First-principles data

Ba2PtPdGe4 (Amm2) by r2SCAN meta-GGA -> density of states within about 0.2 eV of the Fermi level 0.341 states/eV per atom
manganese(III) sulfide (R-3c), pressurized to 3 GPa by DFT (PBEsol) -> density of states within about 0.2 eV of the Fermi level 0.589 states/eV per atom, largest spin moment on one atom 1.913 μB
WCoCu (I4mm) by AM05 -> density of states within about 0.2 eV of the Fermi level 0.682 states/eV per atom, mean Fermi velocity 1.807 10⁵ m/s
UCoGa5 (P4/mmm) by r2SCAN meta-GGA -> density of states within about 0.2 eV of the Fermi level 0.469 states/eV per atom
BaIn4Sb2 (C2/m) by mBEEF -> density of states within about 0.2 eV of the Fermi level 0.283 states/eV per atom
Mo4AuGeC2 (P-6m2), -1.6% uniaxial strain along [11-20] by r²SCAN+SOC -> density of states within about 0.2 eV of the Fermi level 0.545 states/eV per atom
IrCoRhAl4 (Amm2), +2% biaxial strain in the (001) plane, other dimensions held by BEEF-vdW -> density of states within about 0.2 eV of the Fermi level 0.483 states/eV per atom, energy relative to the unstrained cell 12.88 meV/atom, mean in-plane stress, positive in tension 6.840 GPa
tungsten mononitride (P63/mmc) by MS2 -> density of states within about 0.2 eV of the Fermi level 0.508 states/eV per atom
Y3Zn2In3 (P-62m) by HISS (remark: doubtful: it relaxed to a cell whose proportions differ from the given one's by over 8%) -> density of states within about 0.2 eV of the Fermi level 0.458 states/eV per atom
Sc4CoPd2Zn (R-3m) by DFT (PBEsol) -> density of states within about 0.2 eV of the Fermi level 0.641 states/eV per atom, shear modulus (Hill average) 43.09 GPa, Young's modulus (Hill average) 114.8 GPa, elastic constant C11 171.2 GPa, elastic constant C12 89.53 GPa, elastic constant C13 80.80 GPa
AgAuS2 (C2/m), (010)-plane biaxial strain: +2.25% by DFT-LDA -> density of states within about 0.2 eV of the Fermi level 0.114 states/eV per atom
TaPt5 (P-62m), in the unit cell of TaAu5 by BEEF-vdW -> density of states within about 0.2 eV of the Fermi level 0.978 states/eV per atom
Co4Pd3Fe2 (C2/m) by r2SCAN meta-GGA -> density of states within about 0.2 eV of the Fermi level 0.630 states/eV per atom, spin polarisation near the Fermi level -60.71 %, largest spin moment on one atom 3.181 μB
CrRuFe2 (P4/mmm), +2.4% axial strain along [110] at fixed cross-section by BEEF-vdW (remark: doubtful) -> density of states within about 0.2 eV of the Fermi level 1.211 states/eV per atom, mean Fermi velocity 3.009 10⁵ m/s, spin polarisation near the Fermi level -27.37 %, largest spin moment on one atom 2.272 μB, energy relative to the unstrained cell 5.873 meV/atom, uniaxial stress, positive in tension 6.223 GPa
Zr3TiAs4 (P3m1), pressurized to 2.5 GPa by HSE12 -> density of states within about 0.2 eV of the Fermi level 0.247 states/eV per atom
MnTaSe3 (P21/m), at 1 GPa by r²SCAN+rVV10 (remark: doubtful: this method may have relaxed the cell to another structure than the given one) -> density of states within about 0.2 eV of the Fermi level 0.490 states/eV per atom, largest spin moment on one atom 4.154 μB